Calculated properties

GeSi2O6 (#5), under biaxial strain of +0.75% in the (001) plane
functional: rigid-ion Morse (force field)
elastic strain energy: 0.342 meV atom⁻¹
average in-plane stress (tensile positive): 0.535 GPa

zinc-blende HgSe (F-43m), +1.5% biaxial strain in the (001) plane
functional: r²SCAN
elastic strain energy: 1.309 meV atom⁻¹
average in-plane stress (tensile positive): 0.494 GPa

Mn5O8 (#12), uniaxial [010] strain of -3.6%, laterally clamped
functional: GGA-PBEsol
remark: doubtful: this method may have relaxed the cell to another structure than the given one
elastic strain energy: 14.05 meV atom⁻¹
longitudinal stress in uniaxial tension (+) or compression (−): -12.14 GPa

AlIr (#156), under biaxial strain of -2% in the (0001) plane
functional: MACE-MPA-0 (machine-learned potential)
elastic strain energy: 12.72 meV atom⁻¹
average in-plane stress (tensile positive): -7.369 GPa

TiSc3N4 (#221), uniaxially strained by +3% along [111]
functional: r²SCAN
elastic strain energy: 13.23 meV atom⁻¹
longitudinal stress in uniaxial tension (+) or compression (−): 13.12 GPa

TaFePb2O6 (#123), under biaxial strain of +2.4% in the (001) plane
functional: PET-OMat-S (machine-learned potential)
remark: not the ground state
elastic strain energy: 14.20 meV atom⁻¹
average in-plane stress (tensile positive): 6.844 GPa

rocksalt PbTe, under biaxial strain of +0.8% in the (111) plane
functional: LDA
elastic strain energy: 0.815 meV atom⁻¹
average in-plane stress (tensile positive): 0.516 GPa

M'-YTaO4 (P2/c), -2.25% biaxial strain in the (001) plane
functional: LDA
elastic strain energy: 12.27 meV atom⁻¹
average in-plane stress (tensile positive): -7.705 GPa

ordered Si0.5Ge0.25Sn0.25 (#115), under biaxial strain of +2.4% in the (001) plane
functional: LAK
elastic strain energy: 11.26 meV atom⁻¹
average in-plane stress (tensile positive): 2.910 GPa

ordered AlSe0.5S0.5, 2D sheet, +3% in-plane biaxial strain
functional: PET-MAD-S 1.6 (machine-learned potential)
elastic strain energy: 17.40 meV atom⁻¹
average in-plane stress σ_2D (+ tensile, − compressive): 2.975 N/m

SnGe3 (P-4m2), +1% biaxial strain in the (100) plane
functional: GFN1-xTB (tight binding)
elastic strain energy: 1.814 meV atom⁻¹
average in-plane stress (tensile positive): 1.070 GPa

NbTi4N5 (#166), uniaxially strained by +1.5% along [0001]
functional: SevenNet-0 (machine-learned potential)
elastic strain energy: 1.363 meV atom⁻¹
longitudinal stress in uniaxial tension (+) or compression (−): 2.995 GPa

Mo2W3Nb (#38), uniaxial [010] strain of +2.25%, laterally clamped
functional: GGA-PBEsol
elastic strain energy: 10.48 meV atom⁻¹
longitudinal stress in uniaxial tension (+) or compression (−): 9.630 GPa

GaIn2As3 (#119), under biaxial strain of -1.6% in the (001) plane
functional: GGA-PBE
elastic strain energy: 3.861 meV atom⁻¹
average in-plane stress (tensile positive): -1.336 GPa

α-quartz SiO2 (#154), under biaxial strain of +2.4% in the (10-10) plane
functional: vdW-DF-cx
elastic strain energy: 4.738 meV atom⁻¹
average in-plane stress (tensile positive): 2.634 GPa

ordered Cd0.5Mg0.5S0.5Se0.5 (#156), +1.5% (0001) biaxial strain, out-of-plane dimension fixed
functional: revTPSS
elastic strain energy: 4.001 meV atom⁻¹
average in-plane stress (tensile positive): 1.675 GPa